aluminium antimonide (AlSb) (space group F-43m), interstitial Mg atom (Mg_i), charge +2; r²SCAN; nearest-neighbor Mg–Al distance (4 Al atoms): 2.85 Å; force constant k of the Mg–Al stretch (4 nearest Al atoms): 2.3 eV/Å²; nearest-neighbor Mg–Sb distance (6 Sb atoms): 3.09 Å; force constant k of the Mg–Sb stretch (6 nearest Sb atoms): 1.0 eV/Å²